NiAu5 [Cmmm] was studied in DFT (r2SCAN), where its Ni 3d PDOS at E$_{F}$ (states/eV/Ni atom) equals 1.22 and its Au 5d PDOS at E$_{F}$ (states/eV/Au atom) equals 0.10.
Within DFT (r2SCAN), CrRu5 [Cm] is found to have a Cr 3d orbital occupancy per atom of 4.9, a chromium 3d band centre (filled states only, Fermi level at zero) of -2.14 eV, a Ru 4d orbital occupancy per atom of 7.2 and a ruthenium 4d band centre (filled states only, Fermi level at zero) of -3.13 eV.
Within r2SCAN+U, monoclinic MnV$_{3}$(PO$_{4}$)$_{4}$ [Pm] is found to have an a-axis hole mass m$_{h}$,a of 3.4 mₑ and a m$_{h}$* (∥ b) of 3.7 mₑ.
Within r2SCAN + spin-orbit coupling, monoclinic CoNi$_{3}$Pd [P2$_{1}$/m] is found to have a MCA constant of 0.57 MJ/m³, a MCA energy of 0.051 meV per magnetic atom, an anisotropy field of 1.6 T, a magnetic hardness parameter κ of 0.94, a theoretical (BH)_max of 161 kJ/m³ and a spin magnetisation of 0.90 T.